formula, symmetry, system, theory, result
Ag5Bi2O6, "P-31m, No. 162", -, r²SCAN, ΔHf -0.58 eV per atom
Y6FeTe2, "P-62m, No. 189", -, r²SCAN+rVV10, nearest-neighbour Y–Fe distance 2.84 Å; nearest-neighbour Y–Te distance 3.23 Å
Ba2CuMnAl2F14, "C2/c, No. 15", -, r²SCAN+U, Al-site Vzz -0.94 ×10²¹ V/m²; electric field gradient asymmetry η at the aluminum nucleus 0.65; magnitude of the Al quadrupole coupling constant 3.33 MHz; highest nuclear quadrupole resonance frequency of aluminum 0.933 MHz
Lu5GaS9, P-1, -, r²SCAN shifted to the HSE06 gap, photon energy hν at the 1 per micron onset of direct absorption 3.33 eV; theoretical absorption onset energy minus bandgap 0.58 eV; photon energy hν at the 10 per micron onset of direct absorption 3.82 eV; absorption coefficient at 589 nm from direct transitions 0.00 per μm; ideal solar cell efficiency for a 0.5 μm thick absorber with direct absorption only 2.0 %
C8H16N4O2, "P21/c, No. 14", -, r²SCAN+rVV10 shifted to the HSE06 gap, photon energy hν at the 1 per micron onset of direct absorption 6.50 eV; theoretical absorption onset energy minus bandgap 0.36 eV; photon energy hν at the 10 per micron onset of direct absorption 7.00 eV; absorption coefficient at 589 nm from direct transitions 0.00 per μm; ideal solar cell efficiency for a 0.5 μm thick absorber with direct absorption only 0.0 %
K3Ho2YO6, C2/m, -, r²SCAN, 3p-projected electron count per K site in the occupied bands 6.0; K 3p-band center vs. VBM (occupied states) -12.20 eV; 5d-projected electron count per Ho site in the occupied bands 1.3; Ho 5d-band center vs. VBM (occupied states) -1.63 eV; 4d-projected electron count per Y site in the occupied bands 1.2; Y 4d-band center vs. VBM (occupied states) -1.59 eV
Ba3PuSb2O9, P-3m1, -, r²SCAN, nearest-neighbour Sb–O distance 2.05 Å; nearest-neighbour Pu–O distance 2.24 Å; nearest-neighbour Ba–O distance 2.96 Å
CsTmMnCl6, "P312, No. 149", -, r²SCAN+U+rVV10, "effective mass of holes in the a–b plane 9.7 mₑ; c-axis hole mass mh,c 19 mₑ"
La8P3NSe4, R-3m, -, r²SCAN+rVV10, unscreened Drude plasma energy 3.09 eV; smallest eigenvalue of the unscreened plasma frequency tensor 2.68 eV; first (lowest) plasmon energy 1.59 eV; transparency bandwidth above the plasmon resonance 0.00 eV; fraction of incident sunlight absorbed by an opaque specimen 62 %; luminous transmittance of a 10 nm thick film 76 %
RbEu(SO4)2, "C2/c, No. 15", -, r²SCAN, average electron effective mass 16.00 mₑ
V2Zn, Fmmm, -, r²SCAN, V 3d PDOS at EF (states/eV/V atom) 0.84; Zn 3d PDOS at EF (states/eV/Zn atom) 0.019
VTe2, R3m, -, r²SCAN+rVV10, mean Bader atomic volume of vanadium 11.6 Å³; mean Bader atomic volume of tellurium 33.3 Å³
Tb2Fe3Si5, "P4/mnc, No. 128", -, r²SCAN, bulk modulus K 140 GPa
Ca2Ag3Al, "P63/mmc, No. 194", -, r²SCAN, Ca 3d PDOS at EF (states/eV/Ca atom) 0.43; Ag 4d PDOS at EF (states/eV/Ag atom) 0.048; Al 3p PDOS at EF (states/eV/Al atom) 0.70
LaNiIrGe2, "I-4m2, No. 119", iridium-193 Mössbauer spectra, r²SCAN, Ir Mössbauer isomer shift with respect to iridium metal -0.07 mm/s
Li2SeO4·H2O, "P21, No. 4", -, r²SCAN, bulk modulus K 26 GPa